Calculated properties

We ran PBEsol on r2SCAN geometries on interstitial O (1.3 Å outside the electrode's outer plane; nearest its centre are O at 0.0 Å, W at 2.0 Å and W at 2.1 Å) in a stack of W(110)/a-HfO2/W(110) stack with 6.2 extra O atoms per nm² (remark: atoms' shifts narrowly missed their lab check; one small model of the interface; the stack has a lower, rebuilt form; includes a wider rearrangement of the stack) and found that its defect-induced W 4f core-level binding-energy shift without final-state effects, for an individual atom 3.6 Å from the defect centre is 0.05 eV, its initial-state Hf 4f BE shift due to the defect for the atom with the lower of 2 distinct values 3.6 Å from its center is 0.04 eV, its initial-state Hf 4f BE shift due to the defect for the atom with the higher of 2 distinct values 3.6 Å from its center is 0.16 eV and its defect-induced O 1s core-level binding-energy shift without final-state effects, for an individual atom 3.6 Å from the defect centre is 0.05 eV.